* baddeleyite-type HfO2, Ca–Cu defect pair (Ca_Hf–Cu_i), charge 0, spin 1/2, about C1 symmetry, nucleus: Ca with 7 O at 2.19 to 2.40 Å and 1 Cu at 2.52 Å, part of the defect, 2.52 Å from the atom with the most spin: HSE (remark: the isotropic part lacks core polarization) principal ⁴³Ca hyperfine coupling smallest in magnitude 1.34 MHz, intermediate-magnitude principal value of the ⁴³Ca hyperfine tensor 1.63 MHz, largest principal ⁴³Ca hyperfine interaction constant by absolute value 1.67 MHz
* the reaction OH* → H* + O* on Ir(211) precovered with 9.1 O per nm², 1.09 nm² cell: optB88-vdW//rev-vdW-DF2 (remark: not checked against measurements; the layer rearranges into a higher form than its reference, and a lower one may exist; the layer rearranges into a lower form than its reference; the layer has a lower arrangement that the search missed; the search may have missed a lower arrangement of the layer) ΔE_r (each adsorbed species calculated separately) 0.74 eV
* amorphous gallium zinc oxide with an atomic Ga:Zn ratio of 2:1, Zn atom (with a share of the trapped electrons; neighbours O at 1.97, 2.09 and 2.22 Å; nearest metal Zn at 2.39 Å; 3.76 Å from the defect) at interstitial H (charge -1; as a hydroxyl; nearest metals Ga at 2.4 Å, Zn at 2.5 Å, Zn at 3.1 Å, Ga at 3.1 Å and Zn at 3.2 Å): HSE06 on r2SCAN geometries (remark: such values missed their lab check; a learned potential made the glass; it may ionize in a larger cell; metals trap two of the electrons) ⁶⁷Zn quadrupolar coupling constant C_Q 22.6 MHz, EFG asymmetry parameter η 0.79
* subsurface N_i in Ru(10-11), N coverage 4.5 atoms/nm² (3 per cell), most weakly bound atom at its most stable subsurface site within 2.15 Å of the surface, the rest staying adsorbed: rev-vdW-DF2 (remark: this method missed its lab check on pure metals) energy referenced to nitrogen adsorbed on the surface 1.71 eV
* the first transition state in the aqueous cleavage of the Si-O bond of Si(OH)2F-OSiH3 (a cluster model of SiO2) by HF, 6 further explicit waters, etchant at 1 mol/L, associative path; at this point: Si-F forms: B3LYP-D4/C-PCM d(Si–O) for the bond to the leaving group 1.633 Å, magnitude of the unstable-mode frequency 160 1/cm, Si···F distance for the bond being formed 2.201 Å, angle between the incoming and leaving groups at the reaction center 83 °
* a 4-atom Rh cluster on Si(111), with one CH3 on each top Si atom, lowest form found, unreacted with the surface: rev-vdW-DF2 (remark: the same calculation in r2SCAN+rVV10 missed its lab check; may include a change of the surface itself; an atom lies within the surface; the lowest form lies wholly beneath the top layer; a much lower form may have been missed; the flat form isn't level) per-atom dissociation energy of the supported cluster into isolated adatoms 0.88 eV, single-atom removal energy, referenced to an isolated adatom on the surface 1.53 eV, E_f/atom, referenced to the bulk metal 0.32 eV, per-atom atomisation energy of the adsorbed cluster into gas-phase atoms, leaving the clean slab 5.79 eV
* amorphous SiO2 structure of typical density obtained via bond-switching moves, reaction Si-O + HCl → Si-Cl + H-O of one molecule with one Si-O bond, single reaction site picked for a low TS: breaking bond 1.62 Å, first shell of attacked Si 4 O, first shell of leaving O 2 Si, angle at leaving atom 122°: transition-state theory on r2SCAN+rVV10 (remark: not checked against measurements; the glass is a bond-switching model; may be several orders of magnitude too high; the attacked bond doesn't fully break; no tunnelling or back reaction) log10(k/s⁻¹) at 25 °C, with the molecule already next to the bond 3.1, log10 per-bond rate (s⁻¹, equilibrated with 1 bar of gas, 25 °C) -2.7
* α-Al2O3, Rh replacing Al, charge -2, spin 1, about C3 symmetry, nucleus: Al with 6 O at 1.81 to 2.08 Å, 2.75 Å from the atom with the most spin, mean of 3 alike: DD-PBE0 on HSE06 geometries quadrupole coupling constant C_Q(²⁷Al) -3.20 MHz, Voronoi spin population of the atom -0.002 electrons
* AlN, Ti–H defect pair (Ti_Al–H_i), spin state with total moment 0 μB for defect charge 0 and 1 μB for defect charge -1: DD-r2SCAN (remark: such values missed their lab check) vertical emission energy for recombination of a conduction band electron with the defect in charge state 0 1.30 eV, optical ionization energy (vertical) for electron detrapping from charge -1 2.92 eV, vertical emission energy for recombination of a valence band hole with the defect in charge state -1 3.73 eV, vertical absorption energy for exciting a valence band electron to the defect at charge 0 5.34 eV
* gaseous SOBr, name: bromooxosulfur: binary-encounter-Bethe (BEB) theory on G0W0 levels//ωB97X-D3(BJ) (remark: not checked against measurements) total electron impact ionisation cross-section at 10 eV 0.0205 Å², total electron impact ionisation cross-section at 12 eV 0.269 Å², total electron impact ionisation cross-section at 15 eV 1.36 Å², total electron impact ionisation cross-section at 20 eV 3.33 Å², total electron impact ionisation cross-section at 30 eV 6.08 Å², total electron impact ionisation cross-section at 50 eV 8.31 Å²
* gas-phase ScHCl2···BH3 adduct formed prior to ligand exchange to ScH2Cl and BH2Cl, multiplicity: singlet: ωB97M-V//ωB97X-D3(BJ) (remark: not checked against measurements) relative enthalpy at 298 K (vs. separated reactants) -230.6 kJ mol⁻¹
* CoSi (P213), interstitial I, most stable site, I takes a site of Si and pushes that atom out, I next to 6 Co and 7 Si, one Si atom moved from its own site to a site of Co, host Co displaced off the lattice sites: r²SCAN ħω_min of the three I normal modes (frozen host) 22 meV, second-lowest of the three local vibrational mode energies of I (host atoms fixed) 23 meV, ħω_max of the three I modes (fixed host) 24 meV
* hexagonal La2O3, Zr–vacancy defect pair (Zr_La–V_O), energetically preferred configuration in each charge state: DD-r2SCAN (remark: the supercell may bias an open shell's anisotropy; not checked against measurements) minimum principal component of the elastic dipole tensor, charge state +2, Fermi level at the valence band maximum (positive for expansion) -13.3 eV, intermediate principal value of the elastic dipole tensor (positive = expansive) for charge state +2, Fermi level at the VBM -13.3 eV, P_1 in the +2 charge state for E_F = E_v (elastic dipole principal values ordered P_1 ≥ P_2 ≥ P_3, positive for dilatation of the crystal) -1.9 eV
* bromellite (BeO), C–vacancy pair moving on the O sublattice, path: the lowest for long-range travel within one plane, charge -2: HSE (remark: not checked against measurements) migration energy 5.37 eV
* amorphous In-Ga-Zn oxide (In:Ga:Zn = 1:4:1), 13 non-hydroxyl O atoms (those within 4 Å of the defect) at interstitial H (charge -1; as a hydroxyl; nearest metals Ga at 2.3 Å, Ga at 2.5 Å, Ga at 2.5 Å, Ga at 2.9 Å and In at 3.3 Å): r²SCAN (remark: not checked against measurements; a learned potential made the glass; metals trap two of the electrons, and in HSE06 such forms are almost never as stable as charge +1; includes a lasting rearrangement of the glass; without the cell's charged background, about 0.2 eV higher per unit of positive charge) average defect-induced change in the initial-state O 1s binding energy of the same atoms 0.05 eV
* cleavage of the Ti–O bond by HCl in water for the Ti(OH)2F-OTi(OH)3 cluster model of TiO2, 3 additional explicit water molecules, 1 M preassociated etchant, incoming ligand binds to the metal first: r2SCAN-D4/SMD//B3LYP-D4 (remark: this method missed its lab check; a lower path may exist; the metal has fewer neighbors than in many solids, so may react far more easily than its film; the metal may hold too few waters; ωB97M-V's barriers on metals are below measured ones; forms with a further bridge, which can be much lower, were left out) largest free energy barrier at 25 °C measured from the reactants or any preceding minimum 45.9 kJ mol⁻¹, log10 of the per-bond transition state theory rate in s⁻¹ at 25 °C with 1 M preformed etchant complex 4.8
* GaN, Be–F defect pair (Be_Ga–F_N), charge -1, C1 but nearly Cs symmetry, local vibrational mode: the 4th highest of 4, in a phonon gap: r²SCAN (remark: its lab check passed, but had no case like this) harmonic wavenumber 377 1/cm
* SiO2 on the {0001} faces of 4H-SiC, O atom (bonded to 1 Si at 1.61 Å and 1 As at 1.83 Å with an angle of 114°; bonded to the added As; 3.0 Å into the amorphous SiO2 from the interface at the Si face (0001) of 4H-SiC) at a Si dangling bond (backed by three O) with As in place of the Si (charge 0; 4.7 Å into the amorphous SiO2 from the interface at the Si face (0001) of 4H-SiC) in a stack: HSE06 ΔSCF (remark: atoms' shifts narrowly missed their lab check; one small model of the interface) change in the same atom's O 1s binding energy on introducing the defect -0.57 eV
* zircon-type HfSiO4, Mn replacing Hf, spin state with total moment 3 μB for defect charge 0 and 4 μB for defect charge -1: HISS (remark: such barriers missed their lab check, and real ones can be far lower) Marcus barrier height for hole trapping at the defect with charge -1 0.00 eV
* GaAs, Ti replacing Ga, S = 1 center with charge -1, pseudo-T_d symmetry: DD-PBE0 on HSE06 geometries summed spin population Σρ(As) 0.19 electrons, summed spin population Σρ(Ga) 0.19 electrons, summed spin population Σρ(Ti) 1.62 electrons
* wurtzite Al0.75Sc0.25N with 4.17% Mg and 4.17% Zr on the cation sublattice, zero stress, one Al32Sc12Zr2Mg2N48 SQS supercell, coherent switching path through the planar layered-hexagonal structure: LDA (remark: the same calculation in r2SCAN+rVV10 missed its lab check; real films switch at far lower fields) E_c,int from the path's maximum slope, forward direction 9.0 MV/cm, homogeneous-switching coercive field from the path's steepest slope, backward 8.1 MV/cm
* SiCl4 on Si-terminated C54 TiSi2(111) with preadsorbed CH3 (8.8 nm⁻²), lateral cell area: 1.36 nm²: rev-vdW-DF2 (remark: the surface itself rearranges; may include a further rebuilding of the surface) longest Cl-Si bond length in the adsorbate 2.04 Å
* bare Mo(110), ordered monolayer of the carboxylic acid C12H24O3 (R-COOH → RCOO* + ½ H2, R = 11-hydroxyundecyl): rev-vdW-DF2 (remark: not checked against measurements; a small difference, which magnifies errors; at one density or more, a carboxylate has bent over, and binds through its carbon too) differential reaction energy per molecule from 4.09 to 4.77 molecules/nm² (negative = favorable) -3.3 eV
* m-ZrO2(-111) fluorinated to 18.0 F per nm², ligand transfer F* + HCOOH → HCOO* + HF, which hands HCOO to a top Zr atom (originally bonded to 5 F and 3 O), A = 1.33 nm² per surface cell: transition-state theory on HSE06-D3(BJ)//r2SCAN+rVV10 (remark: r2SCAN+rVV10 missed its lab check on barriers; the products lie above the transition state; the starting site has a lower form; the surface is metastable, as it has a lower form) log10 of the rate of passing over the activation barrier in s⁻¹ per available site, gas reactant at 1 Torr, 250 °C 3.0, log10 of the rate of passing over the activation barrier in s⁻¹ per available site, gas reactant at 1 Torr, 350 °C 2.6, log10 of the rate constant (s⁻¹) from the adsorbed state at 150 °C 2.2, log10 of the rate constant (s⁻¹) from the adsorbed state at 250 °C 4.1, log10 of the rate constant (s⁻¹) from the adsorbed state at 350 °C 5.4
* N/CoSi2(111) (Si-Co-Si trilayer termination) at 12.8 N nm⁻², from the clean surface, reaction NH3(g) → N(surface) + 3/2 H2(g), A = 1.10 nm² per surface cell: r2SCAN+rVV10 (remark: not checked against measurements; a rebuilt layer, which a real surface needn't reach) average reaction energy from zero to this coverage -0.45 eV
* an O vacancy near the interface of nitrided SiO2 on Si(001), 1.1 Å into the amorphous SiO2 from interface 1, at a site bonded to 2 Si: HSE (remark: one site in one model) total spin moment in charge state +1 1 Bohr magnetons, R_min(Si-Si) across the vacancy (charge +1) 4.48 Å, largest atomic Hirshfeld spin population, on Si, charge state +1 0.64 Bohr magnetons
* MoS2 (N = 6) in the AbA–CaC–BcB–CaC–AbA–BcB stacking order, stacking written from the bottom layer up, anion sites capitalized: optB86b-vdW (remark: not checked against measurements) vdW gap d_vdW between layers 1 and 2 from the bottom (atomic plane to atomic plane) 3.038 Å, vdW gap d_vdW between layers 2 and 3 from the bottom (atomic plane to atomic plane) 3.036 Å, vdW gap d_vdW between layers 3 and 4 from the bottom (atomic plane to atomic plane) 3.036 Å, vdW gap d_vdW between layers 4 and 5 from the bottom (atomic plane to atomic plane) 3.035 Å, vdW gap d_vdW between layers 5 and 6 from the bottom (atomic plane to atomic plane) 3.038 Å
* amorphous indium gallium zinc oxide with an atomic ratio of In:Ga:Zn = 4:2:3, metal with a share of the trapped electrons at interstitial H (charge -1; with two electrons trapped on metals): HSE06 ΔSCF on r2SCAN geometries (remark: not checked against measurements; a learned potential made the glass; most sites may ionize in a larger cell; some sites include a lasting rearrangement of the glass; most sites are probably less stable than at charge +1) dispersion (1 s.d.) of indium 3d core-level shifts among the 30 such sites occupied by indium 0.32 eV
* InGaZnO4 (P2/m), W on Ga's site, Ga and Zn ordered in rows, charge +2, spin 1/2, about Cs symmetry, nucleus: Zn with 4 O at 1.92 to 2.06 Å, 3.3 Å from the atom with the most spin, mean of 2 alike: PBEsol on HSE06 geometries (remark: sensitive to the k-mesh; the isotropic part lacks core polarization) isotropic part of the zinc-67 hyperfine coupling 0.14 MHz, axial component (A∥ − A_iso)/2 of the ⁶⁷Zn hyperfine tensor 0.08 MHz
* hydroxylated beta-Ga2O3 (010) surface with 5.8 terminal and 5.8 bridging OH groups per square nanometre, reaction O-GaEt2* + O3 → O-GaEt(CH2CH2-OOOH)* (oxidant's insertion; following O-H* + GaEt3 → O-GaEt2* + C2H6; the grafted Ga is bonded to one O and one OH of the surface), lateral cell area of 1.37 nm²: transition-state theory on rev-vdW-DF2//r2SCAN+rVV10 (remark: not checked against measurements; a higher saddle may lie on the way; a lower path may exist; an electron probably moves on adsorption; one determinant describes ozone poorly; the surface has already gained unpaired spins) log10 of the rate constant in s⁻¹ from the adsorbed state at 100 °C 3.5, log10 of the rate constant in s⁻¹ from the adsorbed state at 200 °C 5.5, log10 of the rate constant in s⁻¹ from the adsorbed state at 300 °C 6.7, log10 of the rate constant in s⁻¹ from the adsorbed state at 400 °C 7.6
* AlI3* on Al-terminated NiAl(100): detailed balance with unit sticking on RPBE//rev-vdW-DF2 (remark: the same calculation in rev-vdW-DF2 missed its lab check on binding energies; some starts fell apart, so it may be short-lived) log10(k_des/s⁻¹) at 200 °C -2.1, log10(k_des/s⁻¹) at 300 °C 1.1, log10(k_des/s⁻¹) at 400 °C 3.3
* Al2Pt (No. 225), dissolved W, chemical potentials bounded by the elemental phases or spontaneous vacancy formation, competing compounds not considered: PBEsol on r2SCAN geometries (remark: the same calculation in r2SCAN missed its lab check) Q (V_Al mechanism, equilibrium, Pt-rich, from the most stable site) 2.80 eV, activation energy for Al-vacancy-mediated diffusion at equilibrium under Al-rich conditions, referenced to the most stable site 4.40 eV